First-principles data

| compound | space group | case | functional | remark | result |
|---|---|---|---|---|---|
| ZnPtAs | F-43m, cubic | - | GGA-PBEsol | doubtful: two programs disagree under PBEsol | electrical resistivity at 300 K 31.8 μΩ cm |
| CuPt3Al8 | Pm-3m, cubic | - | MACE-MPA-0 (machine-learned potential) | - | E_f -0.72 eV/atom |
| CsRb3K2As2 | P3m1, trigonal | -1% uniaxial strain along [0001] | r2SCAN meta-GGA | - | unit-cell edge length a 5.913 angstrom; lattice parameter c 10.94 angstrom; volumetric mass density 3.095 g/cm³; average distance from each atom to its closest neighbor 3.514 angstrom; shortest As–neighbor distance in the first coordination shell 3.414 angstrom; d_max from As to its first coordination shell 3.886 angstrom |
| cubic Ba2BiTaO6 | Fm-3m | - | BLYP | doubtful: it includes the strain energy of another functional's geometry | E_f -2.66 eV/atom |
| dehydroxylated pyrophyllite (Al2Si4O11) | P-1, triclinic | +1.5% uniaxial strain along [010] | SevenNet-l3i5+D3(BJ) (machine-learned potential) | - | E_strained − E_unstrained 1.425 meV atom⁻¹; longitudinal stress in uniaxial tension (+) or compression (−) 2.351 GPa |
| Na2LiSb | F-43m, cubic | - | HSE06 hybrid DFT | - | mean atomic volume 23.0 A^3/atom |
| Sr2CaPbTe4 | P2/m, monoclinic | - | BEEF-vdW | doubtful | average electron effective mass 0.27 mₑ |
| InAlPAs | R3m, rhombohedral | - | PBEsol on HSE06 bands with spin–orbit coupling | - | isotropic average of the electron mobility at T = 300 K 1103 cm²/Vs; μ_e,ab (300 K) 1101 cm²/Vs; mobility of electrons parallel to the c axis at T = 300 K 1107 cm²/Vs; average in-plane electron mobility at 300 K (strain plane) 1101 cm²/Vs; electron drift mobility at 300 K, perpendicular to the strain plane 1107 cm²/Vs; 300 K hole mobility μ_p, avg. over crystal directions 185.2 cm²/Vs |